Q: What does r2SCAN+rVV10 give for SnCa2Te3 (No. 71) (at 300 K)?
A: The cubic anharmonic force as a percentage of the harmonic force at classical thermal displacements is 23, the 4ph percentage of the scattering rate of heat-carrying modes is 24 and the 100 × κC/(κP + κC) is 8.

Task: estimate the r²SCAN result for diaspore (aluminium oxyhydroxide) (No. 62) (at 600 K).
Answer: cubic anharmonic force as a percentage of the harmonic force at classical thermal displacements 19, 4ph percentage of the scattering rate of heat-carrying modes 9 and 100 × κC/(κP + κC) 7

Q: What does r²SCAN give for Ba2MgB2O6 (No. 166) (at 300 K)?
A: The cubic anharmonic force as a percentage of the harmonic force at classical thermal displacements is 14, the 4ph percentage of the scattering rate of heat-carrying modes is 19 and the 100 × κC/(κP + κC) is 11.

Task: estimate the r²SCAN result for In(IO3)3 (indium iodate) (No. 173) (at 300 K).
Answer: cubic anharmonic force as a percentage of the harmonic force at classical thermal displacements 16, 4ph percentage of the scattering rate of heat-carrying modes 18 and 100 × κC/(κP + κC) 33

Q: What does r²SCAN give for HgCuAgGeS4 (No. 82) (at 300 K)?
A: The cubic anharmonic force as a percentage of the harmonic force at classical thermal displacements is 23, the 4ph percentage of the scattering rate of heat-carrying modes is 31 and the 100 × κC/(κP + κC) is 14.

Task: estimate the r²SCAN result for PrSc3(BO3)4 (praseodymium scandium borate) (No. 15) (at 300 K).
Answer: cubic anharmonic force as a percentage of the harmonic force at classical thermal displacements 13, 4ph percentage of the scattering rate of heat-carrying modes 19 and 100 × κC/(κP + κC) 22

Task: estimate the r2SCAN+rVV10 result for CdHgS2 (No. 122) (at 300 K).
Answer: cubic anharmonic force as a percentage of the harmonic force at classical thermal displacements 26, 4ph percentage of the scattering rate of heat-carrying modes 40 and 100 × κC/(κP + κC) 21

Task: estimate the r²SCAN result for SbO5As (No. 15) (at 300 K).
Answer: cubic anharmonic force as a percentage of the harmonic force at classical thermal displacements 15, 4ph percentage of the scattering rate of heat-carrying modes 14 and 100 × κC/(κP + κC) 3